First-principles data

Within sX-LDA, monoclinic Na₂H₂ClF₃ [Pm] (+4.5% biaxial strain in the (001) plane, other dimensions held) is found to have a theoretical smallest direct gap of 5.481 eV.
cubic Ba₂GaSbO₆ [Fm-3m] was studied in HSE, where its theoretical smallest direct gap equals 2.255 eV, its shear modulus (Hill average) equals 88.87 GPa, its Young's modulus (Hill average) equals 224.8 GPa, its elastic constant C11 equals 231.0 GPa, its elastic constant C12 equals 123.4 GPa and its elastic constant C44 equals 124.4 GPa.
Within HSE, rhombohedral Al₅PAs₂Sb₂ [R3m] is found to have a theoretical smallest direct gap of 1.283 eV and a hole mass (harmonic mean over directions) of 0.251 m_e.
Within HSE, rhombohedral Pb₂Zn₃S₂Se₃ [R3m] is found to have a theoretical smallest direct gap of 1.730 eV.